Simulation summary

Task: estimate the MACE-MPA-0 (machine-learned potential) result for a Fe-on-Al substitution in tetragonal Pt3Al in P4/mbm, No. 127 (1 in every 8 substituted).
Answer: substitutional energy 2.3 eV

Task: estimate the DFT-PBEsol result for a Sn-on-Pb substitution in pyrite-type PbO2 in Pa-3, No. 205 (1 in every 16 substituted).
Answer: substitutional energy -2.3 eV

Task: estimate the PET-OMat-S+D3(BJ) (machine-learned potential) result for a Te-on-Se substitution in HfSn2Se6 in R-3, No. 148 (1 in every 24 substituted).
Answer: substitutional energy 0.5 eV

Task: estimate the DFT-r2SCAN result for an As-on-Ni substitution in PdNiGe in P4/nmm, No. 129 (1 in every 8 substituted).
Answer: substitutional energy 3.4 eV

Q: What does DFT-HSE06 give for a Ge-on-Al substitution in Zr6RhAl2 in P-62m, No. 189 (1 in every 6 substituted)?
A: The substitutional energy is -1.0 eV.

Task: estimate the DFT-r2SCAN result for a La-on-Hf substitution (site 3 of 3) in ordered Hf0.75Ti0.25O2 in Pm, No. 6 (1 in every 12 substituted) (remark: doubtful: two programs disagree under PBEsol).
Answer: substitutional energy 3.3 eV

Q: What does DFT (LDA) give for Sb substituting for Cu in Ag2CuSiS4 in I-4 (1 in 4) (remark: doubtful: it includes the strain energy of another functional's geometry)?
A: The substitutional energy is 0.6 eV.

Task: estimate the MACE-MPA-0 (machine-learned potential) result for a Cu-on-Rh substitution in RhPd6Ni in P4/mmm, No. 123 (1 in every 4 substituted).
Answer: substitutional energy -0.6 eV

Task: estimate the PET-OMat-S (machine-learned potential) result for B substituting for Si in Cu2HgSiS2Se2 in C2 (1 in 4).
Answer: substitutional energy 0.9 eV

Task: estimate the r2SCAN+rVV10 result for substitutional Pd (11-fold site) in omega-phase Ti (1 in every 36 substituted).
Answer: substitutional energy -0.5 eV

Q: What does SevenNet-0 (machine-learned potential) give for P substituting for N (site 1 of 3) in Zr7C2N5 in P-1 (1 in 10)?
A: The substitutional energy is 2.2 eV.

Q: What does MACE-MPA-0 (machine-learned potential) give for a Sn-on-Si substitution in cubic perovskite SrSiO3 (1 in every 8 substituted)?
A: The substitutional energy is 3.1 eV.

Q: What does DFT-r2SCAN give for Li substituting for Zn (site 1 of 3) in Cd3Zn3S5Se in P1 (1 in 6)?
A: The substitutional energy is 0.1 eV.

Task: estimate the DFT-PBEsol result for Fe substituting for Co in TiTaRuCo in Pmmm (1 in 8).
Answer: substitutional energy -0.2 eV

Q: What does DFT-HSE06 give for a Si-on-Al substitution (site 2 of 3) in Ga2Al3N2P3 in P1, No. 1 (1 in every 9 substituted) (remark: doubtful: it includes the strain energy of another functional's geometry)?
A: The substitutional energy is 1.6 eV.

Q: What does mBEEF give for an Au-on-Al substitution in Ti3Al in P63/mmc, No. 194 (1 in every 6 substituted)?
A: The substitutional energy is 0.1 eV.

Task: estimate the DFT-PBEsol result for a Br-on-O substitution (next to 1 Cu) in Sr2CuO3 in Immm, No. 71 (1 in every 15 substituted).
Answer: substitutional energy 2.7 eV

Task: estimate the DFT-PBEsol result for Nb substituting for Mo (8-fold site) in TaMo4 in I4/mmm (1 in 20).
Answer: substitutional energy -0.3 eV

Task: estimate the PET-OMat-S (machine-learned potential) result for an I-on-Te substitution (site 1 of 2) in Y8BTe4Se3 in R-3m, No. 166 (1 in every 8 substituted).
Answer: substitutional energy 0.4 eV

Task: estimate the AM05 result for a Cu-on-Pd substitution in VPd2Ag in P4/mmm, No. 123 (1 in every 16 substituted) (remark: doubtful: it includes the strain energy of another functional's geometry).
Answer: substitutional energy 0.6 eV

Task: estimate the DFT-PBEsol result for an Al-on-B substitution in W2B in I4/mcm, No. 140 (1 in every 8 substituted).
Answer: substitutional energy 2.3 eV

Q: What does DFT-PBEsol give for a Nb-on-vanadium substitution in VMo4 in R-3m, No. 166 (1 in every 7 substituted)?
A: The substitutional energy is 0.2 eV.

Q: What does DFT-r2SCAN give for a Ca-on-Sr substitution in Sr2Al3Sn in R-3m, No. 166 (1 in every 8 substituted)?
A: The substitutional energy is 0.0 eV.

Q: What does AM05 give for Hf substituting for Ti (site 2 of 2) in Ti3C2N in C2/m (1 in 15) (remark: doubtful: it includes the strain energy of another functional's geometry)?
A: The substitutional energy is 0.3 eV.

Task: estimate the DFT (LDA) result for a Bi-on-Zn substitution (site 1 of 3) in ordered Hg0.5Zn0.5Te in P1, No. 1 (1 in every 6 substituted) (remark: doubtful: it includes the strain energy of another functional's geometry).
Answer: substitutional energy 1.9 eV

Q: What does DFT-PBEsol give for a Zn-on-Cu substitution (next to 3 Cu and 3 Si) in Ca2Cu4SiGe in P-3m1, No. 164 (1 in every 16 substituted)?
A: The substitutional energy is 0.2 eV.

Q: What does DFT-r2SCAN give for a Cu-on-Pd substitution (next to 8 Pd and 4 Ta) in TaPd6Te in P4/mmm, No. 123 (1 in every 24 substituted)?
A: The substitutional energy is 0.4 eV.

Q: What does r2SCAN+rVV10 give for an Ir-on-Pb substitution in PbSe2 in I4/mcm, No. 140 (1 in every 8 substituted)?
A: The substitutional energy is 2.4 eV.

Q: What does r2SCAN+rVV10 give for a Fe-on-Pt substitution in CaPtIn5 in P4/mmm, No. 123 (1 in every 4 substituted)?
A: The substitutional energy is 2.2 eV.

Q: What does MACE-MPA-0 (machine-learned potential) give for a Se-on-Ta substitution in wolframite-type ScTaO4 (1 in every 4 substituted)?
A: The substitutional energy is 9.0 eV.

Task: estimate the PET-MAD-S 1.6 (machine-learned potential) result for a Te-on-As substitution (site 2 of 5) in In2Ga2BAs5 in Cm, No. 8 (1 in every 15 substituted).
Answer: substitutional energy 0.4 eV

Q: What does r2SCAN+rVV10 give for Cu substituting for Ir (next to 6 Ir and 6 Ta) in Ta4Ir5 in I4/mmm (1 in 15)?
A: The substitutional energy is 1.7 eV.